DFT results

Compound	Functional	RMS displacement per Cartesian direction of P atoms at 0 K [pm]	RMS displacement per Cartesian direction of P atoms at 300 K [pm]	RMS displacement per Cartesian direction of Ga atoms at 0 K [pm]	RMS displacement per Cartesian direction of Ga atoms at 300 K [pm]	RMS displacement per Cartesian direction of In atoms at 0 K [pm]	RMS displacement per Cartesian direction of In atoms at 300 K [pm]
CuPt-type In0.5Ga0.5P	DFT-r2SCAN	4.8	8.8	4.3	9.2	4.0	9.6